{"formula": "amorphous SiO2 with 4.1 OH per nm²", "case": "TiCl4 adsorbed on a full inhibitor layer of acetic acid (bound by AcOH + OH* → C2H3O2* + H2O; 3.4 per nm²), 1.45 nm² cell, gas at 10 Pa", "xc": "transition-state theory on r²SCAN+rVV10", "remark": "not checked against measurements; one patch of a glass that a learned potential made; the slab has a lower form; with estimated vibrations", "log10(equilibrium coverage) of the molecularly adsorbed species at 250 °C, as a fraction of sites and with reactions neglected": -5.4}